{"formula": "2H-S2W", "sg": "P6_3/mmc", "case": "defect pair of a vacant W site and H in an interstitial position, 2H polytype, lattice fixed to experiment, defect charge 0, point group Cs", "xc": "r²SCAN", "length of the defect's H-S bond [angstrom]": 1.352, "total spin magnetic moment [μB]": 1}